First-principles data

With transition-state theory with Eckart tunneling on ωB97M-V//ωB97X-D3(BJ), we obtain for the gas-phase reaction TaBr₅ + CH₃CH₂OH → Ta(CH₃CH₂O)Br₄ + HBr (remark: this method missed its lab check on rates; overstated, as the saddle lies below the reactants) a log10 of the rate constant in cm³ molecule⁻¹ s⁻¹ (100 °C, high-pressure limit) of -12.9, a log10 of the rate constant in cm³ molecule⁻¹ s⁻¹ (200 °C, high-pressure limit) of -13.3, a log10 of the rate constant in cm³ molecule⁻¹ s⁻¹ (300 °C, high-pressure limit) of -13.5 and a log10 of the rate constant in cm³ molecule⁻¹ s⁻¹ (400 °C, high-pressure limit) of -13.7.
With transition-state theory with Eckart tunneling on ωB97M-V//ωB97X-D3(BJ), we obtain for the vapor-phase conversion of NbI₅ and SiH(CH₃)₃ into NbHI₄ and SiI(CH₃)₃ by exchange of ligands (remark: not checked against measurements) a log10 of the rate constant in cm³ molecule⁻¹ s⁻¹ (100 °C, high-pressure limit) of -19.9, a log10 of the rate constant in cm³ molecule⁻¹ s⁻¹ (200 °C, high-pressure limit) of -19.1, a log10 of the rate constant in cm³ molecule⁻¹ s⁻¹ (300 °C, high-pressure limit) of -18.5 and a log10 of the rate constant in cm³ molecule⁻¹ s⁻¹ (400 °C, high-pressure limit) of -18.0.
With transition-state theory with Eckart tunneling on ωB97M-V//ωB97X-D3(BJ), we obtain for the gas-phase abstraction Al(N(CH3)2)3 + O → Al(CH3NCH2)(N(CH3)2)2 + OH (remark: in ωB97M-V at 300 °C it's limited by collisions, so only an upper bound; overstated, as the saddle lies below the reactants; the pair may be trapped as a complex) a log10 of the rate constant in cm³ molecule⁻¹ s⁻¹ (100 °C, high-pressure limit) of -9.2, a log10 of the rate constant in cm³ molecule⁻¹ s⁻¹ (200 °C, high-pressure limit) of -9.2, a log10 of the rate constant in cm³ molecule⁻¹ s⁻¹ (300 °C, high-pressure limit) of -9.1 and a log10 of the rate constant in cm³ molecule⁻¹ s⁻¹ (400 °C, high-pressure limit) of -9.1.
Calculations on the gas-phase reaction Al(CH₃)₂(NH₂) + NH₃ → Al(CH₃)(NH₂)₂ + CH₄ with transition-state theory with Eckart tunneling on CCSD(T)//ωB97X-D3(BJ) (remark: the same calculation in ωB97M-V missed its lab check on rates) yield a log10 of the rate constant in cm³ molecule⁻¹ s⁻¹ (100 °C, high-pressure limit) of -18.7, a log10 of the rate constant in cm³ molecule⁻¹ s⁻¹ (200 °C, high-pressure limit) of -17.5, a log10 of the rate constant in cm³ molecule⁻¹ s⁻¹ (300 °C, high-pressure limit) of -16.7 and a log10 of the rate constant in cm³ molecule⁻¹ s⁻¹ (400 °C, high-pressure limit) of -16.0.
Calculations on the protonolysis reaction SnCl₄ + CH₃C(O)OH → Sn(CH₃C(O)O)Cl₃ + HCl in the gas phase with transition-state theory with Eckart tunneling on CCSD(T)//ωB97X-D3(BJ) (remark: the same calculation in ωB97M-V missed its lab check on rates; its basis overbinds saddles with such heavy atoms, so the barrier is probably too low) yield a log10 of the rate constant in cm³ molecule⁻¹ s⁻¹ (100 °C, high-pressure limit) of -20.1, a log10 of the rate constant in cm³ molecule⁻¹ s⁻¹ (200 °C, high-pressure limit) of -18.9, a log10 of the rate constant in cm³ molecule⁻¹ s⁻¹ (300 °C, high-pressure limit) of -18.1 and a log10 of the rate constant in cm³ molecule⁻¹ s⁻¹ (400 °C, high-pressure limit) of -17.5.
Calculations on the gas-phase protolysis PtCl2(CO)2 + CH3C(O)OH → Pt(CH3C(O)O)Cl(CO)2 + HCl with transition-state theory with Eckart tunneling on PBE0-D3(BJ)//ωB97X-D3(BJ) (remark: the same calculation in ωB97M-V missed its lab check on rates) yield a log10 of the rate constant in cm³ molecule⁻¹ s⁻¹ (100 °C, high-pressure limit) of -20.4, a log10 of the rate constant in cm³ molecule⁻¹ s⁻¹ (200 °C, high-pressure limit) of -18.9, a log10 of the rate constant in cm³ molecule⁻¹ s⁻¹ (300 °C, high-pressure limit) of -18.2 and a log10 of the rate constant in cm³ molecule⁻¹ s⁻¹ (400 °C, high-pressure limit) of -17.8.
With transition-state theory with Eckart tunneling on r2SCAN-D4//ωB97X-D3(BJ), we obtain for the gas-phase ligand exchange Rh(C2H4)2(acac) + SiH3N(CH3)2 → Rh(N(CH3)2)(C2H4)2 + SiH3OC(CH3)(CHC(CH3)(O)) (acac: acetylacetonate) (remark: not checked against measurements; in ωB97M-V at 300 °C it's limited by the products' separation, so only an upper bound) a log10 of the rate constant in cm³ molecule⁻¹ s⁻¹ (100 °C, high-pressure limit) of -29.9, a log10 of the rate constant in cm³ molecule⁻¹ s⁻¹ (200 °C, high-pressure limit) of -25.3, a log10 of the rate constant in cm³ molecule⁻¹ s⁻¹ (300 °C, high-pressure limit) of -23.0 and a log10 of the rate constant in cm³ molecule⁻¹ s⁻¹ (400 °C, high-pressure limit) of -22.0.
With transition-state theory with Eckart tunneling on PBE0-D3(BJ)//ωB97X-D3(BJ), we obtain for the gas-phase reaction Al(CH₃)₂Cl + PH₃ → Al(CH₃)(PH₂)Cl + CH₄ (remark: the same calculation in ωB97M-V missed its lab check on rates) a log10 of the rate constant in cm³ molecule⁻¹ s⁻¹ (100 °C, high-pressure limit) of -24.1, a log10 of the rate constant in cm³ molecule⁻¹ s⁻¹ (200 °C, high-pressure limit) of -21.9, a log10 of the rate constant in cm³ molecule⁻¹ s⁻¹ (300 °C, high-pressure limit) of -20.4 and a log10 of the rate constant in cm³ molecule⁻¹ s⁻¹ (400 °C, high-pressure limit) of -19.3.
Calculations on the vapor-phase conversion of SnH(CH₃)₃ and BH₃ into SnH₂(CH₃)₂ and BH₂CH₃ by exchange of ligands with transition-state theory with Eckart tunneling on CCSD(T)//ωB97X-D3(BJ) (remark: not checked against measurements; its basis overbinds saddles with such heavy atoms, so the barrier is probably too low) yield a log10 of the rate constant in cm³ molecule⁻¹ s⁻¹ (100 °C, high-pressure limit) of -17.6, a log10 of the rate constant in cm³ molecule⁻¹ s⁻¹ (200 °C, high-pressure limit) of -16.6, a log10 of the rate constant in cm³ molecule⁻¹ s⁻¹ (300 °C, high-pressure limit) of -16.0 and a log10 of the rate constant in cm³ molecule⁻¹ s⁻¹ (400 °C, high-pressure limit) of -15.5.
With transition-state theory with Eckart tunneling on PW6B95-D3(BJ)//ωB97X-D3(BJ), we obtain for the gas-phase reaction Si(CH₃)₂(OCH₃)₂ + CH₃OH → Si(CH₃)(OCH₃)₃ + CH₄ (remark: the same calculation in ωB97M-V missed its lab check on rates) a log10 of the rate constant in cm³ molecule⁻¹ s⁻¹ (100 °C, high-pressure limit) of -38.2, a log10 of the rate constant in cm³ molecule⁻¹ s⁻¹ (200 °C, high-pressure limit) of -33.4, a log10 of the rate constant in cm³ molecule⁻¹ s⁻¹ (300 °C, high-pressure limit) of -30.2 and a log10 of the rate constant in cm³ molecule⁻¹ s⁻¹ (400 °C, high-pressure limit) of -27.9.
With transition-state theory with Eckart tunneling on ωB97M-V//ωB97X-D3(BJ), we obtain for the gas-phase insertion SiH2I2 + SiF2 → SiH2ISiF2I (remark: this method missed its lab check on rates; may be far slower at low pressure) a log10 of the rate constant in cm³ molecule⁻¹ s⁻¹ (100 °C, high-pressure limit) of -23.7, a log10 of the rate constant in cm³ molecule⁻¹ s⁻¹ (200 °C, high-pressure limit) of -21.8, a log10 of the rate constant in cm³ molecule⁻¹ s⁻¹ (300 °C, high-pressure limit) of -20.5 and a log10 of the rate constant in cm³ molecule⁻¹ s⁻¹ (400 °C, high-pressure limit) of -19.6.
With transition-state theory with Eckart tunneling on ωB97M-V//ωB97X-D3(BJ), we obtain for the formation of SiH(CH₂)(CH₃)₂ and CHF₃ from SiH(CH₃)₃ and CF₃ via gas-phase abstraction a log10 of the rate constant in cm³ molecule⁻¹ s⁻¹ (100 °C, high-pressure limit) of -17.8, a log10 of the rate constant in cm³ molecule⁻¹ s⁻¹ (200 °C, high-pressure limit) of -17.1, a log10 of the rate constant in cm³ molecule⁻¹ s⁻¹ (300 °C, high-pressure limit) of -16.6 and a log10 of the rate constant in cm³ molecule⁻¹ s⁻¹ (400 °C, high-pressure limit) of -16.2.
Calculations on the protonolysis reaction GaF₃ + CH₃C(O)OH → Ga(CH₃C(O)O)F₂ + HF in the gas phase with transition-state theory with Eckart tunneling on r2SCAN-D4//ωB97X-D3(BJ) (remark: the same calculation in ωB97M-V missed its lab check on rates; in ωB97M-V at 300 °C it's limited by collisions, so only an upper bound; overstated, as the saddle lies below the reactants) yield a log10 of the rate constant in cm³ molecule⁻¹ s⁻¹ (100 °C, high-pressure limit) of -9.5, a log10 of the rate constant in cm³ molecule⁻¹ s⁻¹ (200 °C, high-pressure limit) of -9.4, a log10 of the rate constant in cm³ molecule⁻¹ s⁻¹ (300 °C, high-pressure limit) of -9.4 and a log10 of the rate constant in cm³ molecule⁻¹ s⁻¹ (400 °C, high-pressure limit) of -9.4.
Calculations on the gas-phase reaction BCl₂I + HI → BClI₂ + HCl with transition-state theory with Eckart tunneling on ωB97M-V//ωB97X-D3(BJ) (remark: this method missed its lab check on rates) yield a log10 of the rate constant in cm³ molecule⁻¹ s⁻¹ (100 °C, high-pressure limit) of -28.3, a log10 of the rate constant in cm³ molecule⁻¹ s⁻¹ (200 °C, high-pressure limit) of -25.1, a log10 of the rate constant in cm³ molecule⁻¹ s⁻¹ (300 °C, high-pressure limit) of -23.0 and a log10 of the rate constant in cm³ molecule⁻¹ s⁻¹ (400 °C, high-pressure limit) of -21.4.
With transition-state theory with Eckart tunneling on PW6B95-D3(BJ)//ωB97X-D3(BJ), we obtain for the gas-phase protolysis Ti(CH3)Cl3 + H2O2 → Ti(OOH)Cl3 + CH4 (remark: the same calculation in ωB97M-V missed its lab check on rates) a log10 of the rate constant in cm³ molecule⁻¹ s⁻¹ (100 °C, high-pressure limit) of -19.1, a log10 of the rate constant in cm³ molecule⁻¹ s⁻¹ (200 °C, high-pressure limit) of -18.3, a log10 of the rate constant in cm³ molecule⁻¹ s⁻¹ (300 °C, high-pressure limit) of -17.7 and a log10 of the rate constant in cm³ molecule⁻¹ s⁻¹ (400 °C, high-pressure limit) of -17.3.
With transition-state theory with Eckart tunneling on PBE0-D3(BJ)//ωB97X-D3(BJ), we obtain for the gas-phase reaction Ir(hfac)(CO)₂ + SiH₂Cl₂ → IrH(SiHCl₂)(hfac)(CO)₂ (hfac: hexafluoroacetylacetonate) (remark: the same calculation in ωB97M-V missed its lab check on rates; may be far slower at low pressure) a log10 of the rate constant in cm³ molecule⁻¹ s⁻¹ (100 °C, high-pressure limit) of -21.7, a log10 of the rate constant in cm³ molecule⁻¹ s⁻¹ (200 °C, high-pressure limit) of -20.4, a log10 of the rate constant in cm³ molecule⁻¹ s⁻¹ (300 °C, high-pressure limit) of -19.5 and a log10 of the rate constant in cm³ molecule⁻¹ s⁻¹ (400 °C, high-pressure limit) of -18.9.
Calculations on the gas-phase ligand exchange Ta((CH3)3CN)(N(CH3)2)3 + Al(CH3)3 → Ta((CH3)3CN)(N(CH3)2)2(CH3) + Al(N(CH3)2)(CH3)2 with transition-state theory with Eckart tunneling on PBE0-D3(BJ)//ωB97X-D3(BJ) (remark: not checked against measurements; overstated, as the saddle lies below the reactants; the pair may be trapped as a complex) yield a log10 of the rate constant in cm³ molecule⁻¹ s⁻¹ (100 °C, high-pressure limit) of -15.3, a log10 of the rate constant in cm³ molecule⁻¹ s⁻¹ (200 °C, high-pressure limit) of -15.7, a log10 of the rate constant in cm³ molecule⁻¹ s⁻¹ (300 °C, high-pressure limit) of -15.9 and a log10 of the rate constant in cm³ molecule⁻¹ s⁻¹ (400 °C, high-pressure limit) of -16.0.
Calculations on the gas-phase ligand exchange ReF6 + SiH(CH3)3 → ReHF5 + SiF(CH3)3 with transition-state theory with Eckart tunneling on PW6B95-D3(BJ)//ωB97X-D3(BJ) (remark: not checked against measurements; part of the path wasn't followed, so the barrier may be higher; strong spin-orbit coupling is left out) yield a log10 of the rate constant in cm³ molecule⁻¹ s⁻¹ (100 °C, high-pressure limit) of -19.1, a log10 of the rate constant in cm³ molecule⁻¹ s⁻¹ (200 °C, high-pressure limit) of -18.2, a log10 of the rate constant in cm³ molecule⁻¹ s⁻¹ (300 °C, high-pressure limit) of -17.6 and a log10 of the rate constant in cm³ molecule⁻¹ s⁻¹ (400 °C, high-pressure limit) of -17.1.
Calculations on the gas-phase protolysis SiClI(CH3)2 + HI → SiClI2CH3 + CH4 with transition-state theory with Eckart tunneling on CCSD(T)//ωB97X-D3(BJ) (remark: the same calculation in ωB97M-V missed its lab check on rates; its basis overbinds saddles with such heavy atoms, so the barrier is probably too low) yield a log10 of the rate constant in cm³ molecule⁻¹ s⁻¹ (100 °C, high-pressure limit) of -40.9, a log10 of the rate constant in cm³ molecule⁻¹ s⁻¹ (200 °C, high-pressure limit) of -35.2, a log10 of the rate constant in cm³ molecule⁻¹ s⁻¹ (300 °C, high-pressure limit) of -31.4 and a log10 of the rate constant in cm³ molecule⁻¹ s⁻¹ (400 °C, high-pressure limit) of -28.8.
With transition-state theory with Eckart tunneling on PBE0-D3(BJ)//ωB97X-D3(BJ), we obtain for the gas-phase protolysis W(CH3)5F + HF → W(CH3)4F2 + CH4 (remark: the same calculation in ωB97M-V missed its lab check on rates) a log10 of the rate constant in cm³ molecule⁻¹ s⁻¹ (100 °C, high-pressure limit) of -17.2, a log10 of the rate constant in cm³ molecule⁻¹ s⁻¹ (200 °C, high-pressure limit) of -16.6, a log10 of the rate constant in cm³ molecule⁻¹ s⁻¹ (300 °C, high-pressure limit) of -16.1 and a log10 of the rate constant in cm³ molecule⁻¹ s⁻¹ (400 °C, high-pressure limit) of -15.8.
Calculations on the gas-phase reaction TiCl₄ + CH₃SH → Ti(CH₃S)Cl₃ + HCl with transition-state theory with Eckart tunneling on PW6B95-D3(BJ)//ωB97X-D3(BJ) (remark: the same calculation in ωB97M-V missed its lab check on rates) yield a log10 of the rate constant in cm³ molecule⁻¹ s⁻¹ (100 °C, high-pressure limit) of -23.8, a log10 of the rate constant in cm³ molecule⁻¹ s⁻¹ (200 °C, high-pressure limit) of -21.7, a log10 of the rate constant in cm³ molecule⁻¹ s⁻¹ (300 °C, high-pressure limit) of -20.2 and a log10 of the rate constant in cm³ molecule⁻¹ s⁻¹ (400 °C, high-pressure limit) of -19.2.
With transition-state theory with Eckart tunneling on ωB97M-V//ωB97X-D3(BJ), we obtain for the gas-phase abstraction Ir(Me-amd)(CO)2 + H → Ir(CH3NC(CH2)NCH3)(CO)2 + H2 (Me-amd: N,N'-dimethylacetamidinate) (remark: not checked against measurements; the pair may be trapped as a complex) a log10 of the rate constant in cm³ molecule⁻¹ s⁻¹ (100 °C, high-pressure limit) of -15.5, a log10 of the rate constant in cm³ molecule⁻¹ s⁻¹ (200 °C, high-pressure limit) of -14.7, a log10 of the rate constant in cm³ molecule⁻¹ s⁻¹ (300 °C, high-pressure limit) of -14.0 and a log10 of the rate constant in cm³ molecule⁻¹ s⁻¹ (400 °C, high-pressure limit) of -13.5.
With transition-state theory with Eckart tunneling on ωB97M-V//ωB97X-D3(BJ), we obtain for the gas-phase oxidative addition Ir(hfac)(CO)₂ + H₂O → IrH(hfac)(OH)(CO)₂ (hfac: hexafluoroacetylacetonate) (remark: this method missed its lab check on rates; may be far slower at low pressure) a log10 of the rate constant in cm³ molecule⁻¹ s⁻¹ (100 °C, high-pressure limit) of -35.0, a log10 of the rate constant in cm³ molecule⁻¹ s⁻¹ (200 °C, high-pressure limit) of -30.5, a log10 of the rate constant in cm³ molecule⁻¹ s⁻¹ (300 °C, high-pressure limit) of -27.5 and a log10 of the rate constant in cm³ molecule⁻¹ s⁻¹ (400 °C, high-pressure limit) of -25.4.
Calculations on the gas-phase reaction Sn(CH₃)Cl₃ + HCl → SnCl₄ + CH₄ with transition-state theory with Eckart tunneling on PW6B95-D3(BJ)//ωB97X-D3(BJ) (remark: the same calculation in ωB97M-V missed its lab check on rates) yield a log10 of the rate constant in cm³ molecule⁻¹ s⁻¹ (100 °C, high-pressure limit) of -33.4, a log10 of the rate constant in cm³ molecule⁻¹ s⁻¹ (200 °C, high-pressure limit) of -29.3, a log10 of the rate constant in cm³ molecule⁻¹ s⁻¹ (300 °C, high-pressure limit) of -26.5 and a log10 of the rate constant in cm³ molecule⁻¹ s⁻¹ (400 °C, high-pressure limit) of -24.5.
With transition-state theory with Eckart tunneling on PBE0-D3(BJ)//ωB97X-D3(BJ), we obtain for the gas-phase ligand exchange Sb(N(CH3)2)3 + SiH2Cl2 → Sb(N(CH3)2)2Cl + SiH2ClN(CH3)2 (remark: not checked against measurements; part of the path wasn't followed, so the barrier may be higher; a lower saddle may exist; overstated, as the saddle lies below the reactants) a log10 of the rate constant in cm³ molecule⁻¹ s⁻¹ (100 °C, high-pressure limit) of -17.8, a log10 of the rate constant in cm³ molecule⁻¹ s⁻¹ (200 °C, high-pressure limit) of -17.5, a log10 of the rate constant in cm³ molecule⁻¹ s⁻¹ (300 °C, high-pressure limit) of -17.3 and a log10 of the rate constant in cm³ molecule⁻¹ s⁻¹ (400 °C, high-pressure limit) of -17.1.
With transition-state theory with Eckart tunneling on r2SCAN-D4//ωB97X-D3(BJ), we obtain for the reaction IrCl₃(g) + SiHCl₃(g) → Ir(SiCl₃)Cl₂(g) + HCl(g) (remark: not checked against measurements; overstated, as the saddle lies below the reactants; strong spin-orbit coupling is left out) a log10 of the rate constant in cm³ molecule⁻¹ s⁻¹ (100 °C, high-pressure limit) of -9.6, a log10 of the rate constant in cm³ molecule⁻¹ s⁻¹ (200 °C, high-pressure limit) of -9.6, a log10 of the rate constant in cm³ molecule⁻¹ s⁻¹ (300 °C, high-pressure limit) of -9.7 and a log10 of the rate constant in cm³ molecule⁻¹ s⁻¹ (400 °C, high-pressure limit) of -10.2.
Calculations on the vapor-phase conversion of HfH₂(CH₃O)₂ and AlH₃ into HfH₃(CH₃O) and AlH₂(CH₃O) by exchange of ligands with transition-state theory with Eckart tunneling on PBE0-D3(BJ)//ωB97X-D3(BJ) (remark: not checked against measurements; in ωB97M-V at 300 °C it's limited by the products' separation, so only an upper bound; overstated, as the saddle lies below the reactants; the pair may be trapped as a complex) yield a log10 of the rate constant in cm³ molecule⁻¹ s⁻¹ (100 °C, high-pressure limit) of -19.1, a log10 of the rate constant in cm³ molecule⁻¹ s⁻¹ (200 °C, high-pressure limit) of -16.9, a log10 of the rate constant in cm³ molecule⁻¹ s⁻¹ (300 °C, high-pressure limit) of -15.4 and a log10 of the rate constant in cm³ molecule⁻¹ s⁻¹ (400 °C, high-pressure limit) of -14.4.
Calculations on the gas-phase protolysis TiCpCl3 + HI → TiCl3I + CpH with transition-state theory with Eckart tunneling on PW6B95-D3(BJ)//ωB97X-D3(BJ) (remark: the same calculation in ωB97M-V missed its lab check on rates) yield a log10 of the rate constant in cm³ molecule⁻¹ s⁻¹ (100 °C, high-pressure limit) of -34.8, a log10 of the rate constant in cm³ molecule⁻¹ s⁻¹ (200 °C, high-pressure limit) of -30.6, a log10 of the rate constant in cm³ molecule⁻¹ s⁻¹ (300 °C, high-pressure limit) of -27.8 and a log10 of the rate constant in cm³ molecule⁻¹ s⁻¹ (400 °C, high-pressure limit) of -25.8.
With transition-state theory with Eckart tunneling on PBE0-D3(BJ)//ωB97X-D3(BJ), we obtain for the gas-phase abstraction Rh(MeCp)(chd) + Cl → Rh(cyclo[C(CH2)CHCHCHCH])(chd) + HCl (chd: 1,3-cyclohexadiene) (remark: not checked against measurements; in ωB97M-V at 300 °C it's limited by collisions, so only an upper bound; a lower saddle may exist; overstated, as the saddle lies below the reactants; the pair may be trapped as a complex) a log10 of the rate constant in cm³ molecule⁻¹ s⁻¹ (100 °C, high-pressure limit) of -9.4, a log10 of the rate constant in cm³ molecule⁻¹ s⁻¹ (200 °C, high-pressure limit) of -9.4, a log10 of the rate constant in cm³ molecule⁻¹ s⁻¹ (300 °C, high-pressure limit) of -9.3 and a log10 of the rate constant in cm³ molecule⁻¹ s⁻¹ (400 °C, high-pressure limit) of -9.3.
Calculations on the gas-phase oxidative addition WCp2 + HF → WHCp2F with transition-state theory with Eckart tunneling on ωB97M-V//ωB97X-D3(BJ) (remark: this method missed its lab check on rates; needs a change of spin, so may be far slower; may be far slower at low pressure; a path in another spin may be far faster; strong spin-orbit coupling is left out) yield a log10 of the rate constant in cm³ molecule⁻¹ s⁻¹ (100 °C, triplet path, high-pressure limit) of -21.8, a log10 of the rate constant in cm³ molecule⁻¹ s⁻¹ (200 °C, triplet path, high-pressure limit) of -19.9, a log10 of the rate constant in cm³ molecule⁻¹ s⁻¹ (300 °C, triplet path, high-pressure limit) of -18.6 and a log10 of the rate constant in cm³ molecule⁻¹ s⁻¹ (400 °C, triplet path, high-pressure limit) of -17.6.
Calculations on the gas-phase protolysis Pt(MeCp)(CH3)3 + CH3SH → Pt(CH3S)(MeCp)(CH3)2 + CH4 with transition-state theory with Eckart tunneling on PW6B95-D3(BJ)//ωB97X-D3(BJ) (remark: the same calculation in ωB97M-V missed its lab check on rates) yield a log10 of the rate constant in cm³ molecule⁻¹ s⁻¹ (100 °C, high-pressure limit) of -33.4, a log10 of the rate constant in cm³ molecule⁻¹ s⁻¹ (200 °C, high-pressure limit) of -29.5, a log10 of the rate constant in cm³ molecule⁻¹ s⁻¹ (300 °C, high-pressure limit) of -26.9 and a log10 of the rate constant in cm³ molecule⁻¹ s⁻¹ (400 °C, high-pressure limit) of -25.1.
Calculations on the protonolysis reaction MoBr₄ + CH₃CH(CH₃)OH → Mo(CH₃CH(CH₃)O)Br₃ + HBr in the gas phase with transition-state theory with Eckart tunneling on r2SCAN-D4//ωB97X-D3(BJ) (remark: the same calculation in ωB97M-V missed its lab check on rates) yield a log10 of the rate constant in cm³ molecule⁻¹ s⁻¹ (100 °C, high-pressure limit) of -14.5, a log10 of the rate constant in cm³ molecule⁻¹ s⁻¹ (200 °C, high-pressure limit) of -14.5, a log10 of the rate constant in cm³ molecule⁻¹ s⁻¹ (300 °C, high-pressure limit) of -14.5 and a log10 of the rate constant in cm³ molecule⁻¹ s⁻¹ (400 °C, high-pressure limit) of -14.5.